Computed values

[r2SCAN with HSE06 band edges] chalcopyrite InGaP2, C_P: (-/0) defect level above the top of the valence band = 0.04 eV, (-/0) defect level below the bottom of the conduction band = 1.93 eV
[DD-RSH-CAM] triclinic In3AsSe6 (P-1, No. 2), Ge_As: (-/+) defect level above the top of the valence band = 0.95 eV, (-/+) defect level below the bottom of the conduction band = 0.65 eV
[hybrid DFT (HSE06)] monoclinic Bi14O16(SeO4)5 (C2, No. 5), Zr_Bi, Wyckoff position 4c at (0.03, 0.0, 0.32): (-/+) defect level above the top of the valence band = 2.11 eV, (-/+) defect level below the bottom of the conduction band = 1.75 eV
[r2SCAN+rVV10 with HSE06 band edges] trigonal barium magnesium antimonide (BaMg2Sb2) (P-3m1, No. 164), Te_Sb: (0/+) defect level above the top of the valence band = 1.34 eV, (0/+) defect level below the bottom of the conduction band = 0.02 eV
[hybrid DFT (HSE06)] MgCdTe2 (Cm), Mg vacancy, site 2a at 0.25 0 0.75 (remark: further charges may be stable): (0/2+) defect level above the top of the valence band = 0.50 eV, (0/2+) defect level below the bottom of the conduction band = 1.88 eV, (-/0) defect level above the top of the valence band = 0.82 eV, (-/0) defect level below the bottom of the conduction band = 1.57 eV, (2-/-) defect level above the top of the valence band = 0.84 eV, (2-/-) defect level below the bottom of the conduction band = 1.54 eV
[PBE0] m-zirconia, (La_Zr–Ca_Zr) defect complex (remark: the host may rearrange around Ca_Zr–La_Zr(-1)): (3-/-) defect level above the top of the valence band = 2.12 eV
[r2SCAN with HSE06 band edges] monoclinic barium zinc oxide (Ba2ZnO3) (C2/c, No. 15), N_O, 4e (0, 0.41, 0.25): (-/0) defect level above the top of the valence band = 2.09 eV, (-/0) defect level below the bottom of the conduction band = 2.32 eV
[hybrid DFT (HSE06)] rhombohedral mercury cadmium oxide (HgCd2O3) (R-3m, No. 166), In_Cd (remark: further charges may be stable): (0/+) defect level above the top of the valence band = 1.30 eV, (0/+) defect level below the bottom of the conduction band = 0.02 eV